First-principles data

[transition-state theory on RPBE//r2SCAN+rVV10] Si0.5Ge0.5(100)-(2×1) slab with every dimer atom bonded to a single F, etch step (*Ge)2(*SiF)GeF + HF(g) → (*Ge)2GeF2 + *SiHF (HF breaking the Ge-Si dimer bond), 1.22 nm^2 surface supercell (remark: r2SCAN+rVV10 missed its lab check on barriers; one random arrangement of the alloy): log10 of the reaction rate per free site (s⁻¹) from the gas at 1 Torr and 25 °C = -20.8, log10 of the reaction rate per free site (s⁻¹) from the gas at 1 Torr and 250 °C = -10.5, log10 of the reaction rate per free site (s⁻¹) from the gas at 1 Torr and 600 °C = -4.9
[r2SCAN+rVV10] otherwise H-covered Si(001)-2×1, band of the symmetric Si-Cl stretch of Cl bonded to Si (mixed with the symmetric Ge-Si stretch of Si bonded to two Cl and two Ge; one mode per cell) at the reacting site after the step SiCl2(g) → SiCl2* (at the two atoms of one dimer (bare Ge and bare Ge)), 2.4 nm² cell (remark: the product may have lower forms): harmonic frequency = 557 cm^-1
[r2SCAN+rVV10] originally pristine α-quartz SiO2(0001) siloxane surface that has adsorbed 7.0 HF per square nanometer, 1.44 nm^2 surface supercell (remark: a rebuilt layer, which a real surface needn't reach; from a provisional projection): mean F-Si ICOHP for added F bonded to 1 Si = -8.98 eV, mean fluorine–silicon bond order (ICOBI) for added fluorine bound to 1 Si = 0.66
[r2SCAN on HSE06 geometries] IGZO [P2/m], pair made of Zn on the Ga site and Sn incorporated on the In sublattice, Ga and Zn ordered in rows, charge +1, spin 1/2, on the In site with 6 O at a mean 2.19 Å, about Cs symmetry, nucleus: In with 6 O at 2.15 to 2.25 Å, 3.14 Å from the atom with the most spin (remark: the isotropic part lacks core polarization): indium-115 isotropic HFC constant = -19.0 MHz, ¹¹⁵In anisotropic HF coupling A_aniso (A∥ = A_iso + 2A_aniso) = -0.36 MHz
[transition-state theory on r2SCAN+rVV10] pristine W(110), reaction HfCp(NMe2)3 → Hf(C5H5)(NMe2)2* + NMe2* (HfCp(NMe2)3 = (cyclopentadienyl)tris(dimethylamido)hafnium) at a full inhibitor layer of methanethiol (bound by MeSH → CH3S* + ½ H2; 8.1 per nm²), less one molecule per cell,, 1.48 nm² surface unit cell, gas-phase pressure of 10 Pa (remark: not checked against measurements; from a constrained structure, not a true saddle; the reference layer relaxed to a lower form; with estimated vibrations): log10 of the pre-exponential factor for the reaction from the adsorbed state in s⁻¹ at 250 °C = 8.2, lg(k/s⁻¹) for the reaction starting from the adsorbed state, 250 °C = -39.9
[r2SCAN+rVV10//rev-vdW-DF2] tungsten oxide tetrafluoride [I4] (remark: not checked against measurements; has imaginary modes): harmonic-phonon ΔHf at 298 K relative to W(s), O2(g) at 1 bar and F2(g) at 1 bar = -2.793 eV/atom
[transition-state theory on CCSD(T)//PBE0-D3(BJ)] gas-phase reaction ZnMeEt → ZnHMe + C2H4 (remark: not checked against measurements): log10 of the high-pressure-limit unimolecular rate constant k∞ in s⁻¹ at 200 °C = -8.5, log10 of the high-pressure-limit unimolecular rate constant k∞ in s⁻¹ at 300 °C = -4.7, log10 of the high-pressure-limit unimolecular rate constant k∞ in s⁻¹ at 400 °C = -2.0
[HSE06 ΔSCF on r2SCAN+rVV10 geometries] bare monoclinic HfO2(001), O atom (bonded to H and C, and to Hf of the surface; donating an H bond to O) of intact adsorbed acetic acid, coverage 0.95 per nm² (remark: its lab check passed, but had no case like this; the surface is metastable, as it has a lower form; at best metastable, as a reacted form is lower; a bond of the surface opens): O 1s core-electron binding energy (CEBE) from the adsorbate-free substrate's vacuum level on a scale anchored to one measured line = 538.73 eV, O 1s CLS relative to the substrate component = 2.68 eV
[PBEsol] a 4-atom Al cluster on Ru(0001), with a full layer of H in fcc hollows, unreacted with the surface (remark: the same calculation in r2SCAN+rVV10 missed its lab check; a larger cell may hold a lower, longer shape; rests on an intact structure that is metastable against reacting with the surface): energy of the heaped or upright form less the flat-lying form = 0.47 eV
[HSE06 on r2SCAN geometries] a-In–Ga–Zn–O with cation ratio In:Ga:Zn = 5:1:3, O atom (bonded to 1 In, 1 Ga and 2 Zn; 2.89 Å from the defect) at an O vacancy (charge 0; the missing O was bonded to 2 In and 2 Zn; nearest metals Zn at 1.7 Å, Zn at 1.8 Å, In at 2.4 Å, In at 2.7 Å and Zn at 2.7 Å) (remark: such values missed their lab check; a learned potential made the glass): ¹⁷O quadrupolar coupling constant C_Q = 2.71 MHz
[B3LYP-D4/C-PCM with no outer waters] aqueous species Cu(NH3)2⁺, linear structure, 2S + 1 = 1: maximum harmonic vibrational wavenumber = 3545 cm^-1
[DD-PBE0] H interstitial in amorphous In-Ga-Zn-O (In:Ga:Zn = 5:1:6), Δμ = 0 relative to ½H2, EF = CBM, sample 7 with 162 atoms (remark: a learned potential made the glass; the activation energy is too high, to judge by measurements): combined formation (lowest) and long-range migration energy, E_f + Eb, in the +1 charge state = 0.23 eV
[DD-RSH-CAM] C [Fd-3m], Ag on C's site: nearest-neighbour Ag–C distance, charge state +2 = 1.89 angstrom, displacement of Ag from the lattice site in charge state +2 = 0.07 angstrom, nearest-neighbour Ag–C distance, charge state +1 = 1.89 angstrom, displacement of Ag from the lattice site in charge state +1 = 0.06 angstrom, nearest-neighbour Ag–C distance, charge state 0 = 1.89 angstrom, displacement of Ag from the lattice site in charge state 0 = 0.00 angstrom
[PBE0-D3(BJ)] gaseous NbF5(NHMe2): dipole moment μ = 4.89 D, HOMO energy level = -9.33 eV, computed E_LUMO − E_HOMO = 6.90 eV, zero point energy = 283.1 kJ/mol, S⦵(298 K) = 450 J/(mol K), harmonic vibrational frequency of the most intense IR band = 670 cm^-1
[r²SCAN] beta-Ga2O3 [C2/m], interstitial Li: Bader charge of the Li atom in charge state +1 = 0.87 e
[one-shot HSE06 on r2SCAN+rVV10 orbitals and geometries] isolated slab with 6 metal-atom layers built from bulk ferroelectric Pca21 Hf0.5Zr0.5O2 in the (001) orientation, polar c axis, alternating Hf/Zr planes, (1×2) surface cell, 1 O²⁻ added to the positive face and as many removed from the negative face per 53 Å² (remark: not checked against measurements): bulk energy difference ΔE, parent phase minus monoclinic (P21/c) phase = 66.7 meV per cation